Ni2GaSb (space group Pmn21), (100) surface, 3.7 Å film by PBE => density of electronic states g(E) within roughly 0.2 eV on either side of the Fermi level 0.675 states/eV per atom
GaAl₅AsP₅ (space group #25) by PBE => total (electronic + ionic) dielectric constant 11.0
TiMoGe₂Si₂(100) slab (space group #5), 4.2 Å film by vdW-DF-cx => density of electronic states g(E) within roughly 0.2 eV on either side of the Fermi level 0.483 states/eV per atom
ordered InSe₀.₅S₀.₅, Sb_Se center in a sheet, 25% Sb by PBE => z_max − z_min of the atomic positions 5.798 Å, mean distance between the dopant and its 3 nearest neighbours 2.875 Å, change in the in-plane area per atom -1.032 %